Calculated properties

Ti2VO4 in Fdd2 / HSEsol / highest magnetic moment on any atom: 1.93 μ_B / magnetization: 0.16 T / energy change from FM to the most stable non-FM ordering: 6 meV per magnetic atom
wurtzite HgSe (10-10) / DFT (PBEsol) / work function φ: 5.20 eV
LiMoN2 (01-15) in R3m / DFT (r2SCAN) / surface energy γ: 1.01 J/m^2
Ca3Bi2O in Pbam / r2SCAN+rVV10 / formation energy from the elements: -1.61 eV atom⁻¹
SrLa3MgAlO8 in Amm2 / hybrid DFT (HSE06) / computed lowest direct bandgap: 4.34 eV / bandgap calculated with spin–orbit coupling (SOC): 4.19 eV / ρ: 6.21 g/cc / ΔE vs. competing phases: 19 meV/atom
Pd2P2O7 in C2/c / DFT (r2SCAN) / modulus of rigidity: 30 GPa / E: 78 GPa
rock-salt BaO in Fm-3m / diffusion Monte Carlo on cohesion (with LDA's fixed nodes, against r2SCAN) / ΔE_coh (DMC − DFT): -0.10 eV atom⁻¹
L12 TiZn3 / DFT (r2SCAN) / formation energy from the elements: -0.22 eV atom⁻¹
RbLiCdTe2 in I-4m2 / r2SCAN+rVV10 / ρ: 4.81 g/cc / ΔE vs. competing phases: -40 meV/atom / cohesive energy per atom: 2.78 eV atom⁻¹
Co2CuGe2 in Pmma, (013) surface / DFT (r2SCAN) / work function φ: 4.70 eV
Cs2VSe3 in Cmcm / DFT (r2SCAN) (remark: the magnetic order is undecided) / net magnetic moment μ: 0.17 Bohr magnetons per atom
CaNiIn2 in Cmcm / DFT (r2SCAN) / ρ: 6.40 g/cc / ΔE vs. competing phases: 3 meV/atom / cohesive energy per atom: 3.32 eV atom⁻¹ / D(EF): 0.46 per eV per atom